First-principles data

a collision-limit estimate on ωB97M(2)//PBE0-D3(BJ) predicts that the gas-phase reaction [Ga(OH)3]2 → 2 Ga(OH)3 (remark: not checked against measurements) has a maximum possible log10 k∞ at 200 °C, k∞ in s⁻¹ of -1.8, a maximum possible log10 k∞ at 300 °C, k∞ in s⁻¹ of 1.6 and a maximum possible log10 k∞ at 400 °C, k∞ in s⁻¹ of 4.0.

a collision-limit estimate on ωB97M-V//PBE0-D3(BJ) predicts that the gas-phase reaction TiFCl3 → TiFCl2 + Cl (remark: not checked against measurements) has a maximum possible log10 k∞ at 200 °C, k∞ in s⁻¹ of -22.0, a maximum possible log10 k∞ at 300 °C, k∞ in s⁻¹ of -15.2 and a maximum possible log10 k∞ at 400 °C, k∞ in s⁻¹ of -10.4.